Simulation summary

Ba3SrPd4Te4 (C2) by PBE0 (remark: doubtful: it includes the strain energy of another functional's geometry) => excess enthalpy over a mechanical mixture of I41md BaPdTe and I41md SrPdTe 4.045 meV atom⁻¹
BaSrPd2Te2 (Pc) by optB88-vdW (remark: doubtful: it includes the strain energy of another functional's geometry) => excess enthalpy over a mechanical mixture of I41md BaPdTe and I41md SrPdTe 7.029 meV atom⁻¹